Sr2ScNbO6 (P4/mcc) | vdW-DF2 (remark: doubtful) | hole mass (harmonic mean over directions) 0.833 m_e
CsCaSbCl6 (P312) | DFT-LDA (remark: doubtful) | hole mass (harmonic mean over directions) 6.159 m_e
ordered Cd0.4Hg0.4Zn0.2Se (I-4m2) | r2SCAN meta-GGA (remark: doubtful: the gap is so narrow that the bands may be inverted) | hole mass (harmonic mean over directions) 0.096 m_e
Li2O (P42/mnm) | r2SCAN meta-GGA | hole mass (harmonic mean over directions) 1.691 m_e